First-principles data

Q: What does r2SCAN+rVV10 give for TlIn2PaBr8 (space group P2/m, No. 10)?
A: The electric field gradient V_zz at Tl is 8.81 ×10²¹ V/m², the EFG asymmetry parameter η at the Tl site is 0.93, the electric field gradient V_zz at In is 8.72 ×10²¹ V/m², the EFG asymmetry parameter η at the In site is 0.73, the In NQCC (absolute value) is 163 MHz and the maximum indium nuclear quadrupole resonance (NQR) frequency is 25.9 MHz.

Q: What does DFT-r2SCAN give for Hf4SnC2Bi (space group P-6m2)?
A: The DOS(E_F) is 0.38 per eV per atom.

Task: estimate the DFT-r2SCAN result for Y3Al4 (space group Immm, No. 71).
Answer: plasma frequency ω_p 3.75 eV, rms band velocity at the Fermi level 5.09 ×10⁵ m/s, figure of merit ρ_0λ 18.7 ×10⁻¹⁶ Ω m², lowest Drude plasma frequency 2.53 eV, largest principal plasma frequency 4.97 eV and ρ_0λ along the best axis 11.5 ×10⁻¹⁶ Ω m²

Q: What does DFT-r2SCAN give for Ta8Nb2Al (space group P-1, No. 2)?
A: The elastic tensor component C44 is 56.0 GPa, the elastic tensor component C55 is 45.6 GPa, the elastic tensor component C66 is 45.5 GPa, the elastic tensor component C14 is 1.1 GPa, the elastic tensor component C15 is -0.8 GPa and the elastic tensor component C16 is 3.0 GPa.